DFT results

BaHo2PdO5 in P4/mbm by HSE06 -> bulk modulus in HSE06 151 GPa, shear modulus in HSE06 73 GPa, Young's modulus in HSE06 188 GPa
Li2Al3AsO8 in R-3m by HSE06 -> bulk modulus in HSE06 161 GPa, shear modulus in HSE06 103 GPa, Young's modulus in HSE06 255 GPa
LiGaSi2N4 in I-4 by HSE06 -> bulk modulus in HSE06 200 GPa, shear modulus in HSE06 129 GPa, Young's modulus in HSE06 319 GPa
hexagonal La2O3 by HSE06 -> bulk modulus in HSE06 123 GPa, shear modulus in HSE06 42 GPa, Young's modulus in HSE06 112 GPa [experiment: bulk modulus = 113 GPa (A-type hexagonal)]
ThNF in R-3m by HSE06 -> bulk modulus in HSE06 142 GPa, shear modulus in HSE06 67 GPa, Young's modulus in HSE06 174 GPa